Calculated properties

At the r2SCAN+rVV10 level, one Cu adatom on Cu(100) with substitutional Mg at x = 0.25 in the first atomic layer (remark: this method missed its lab check on metal adatoms; the added element's arrangement is assumed; one such structure, met by chance) shows an adsorption energy relative to the gas-phase atom after incorporation into or restructuring of the surface of -3.553 eV.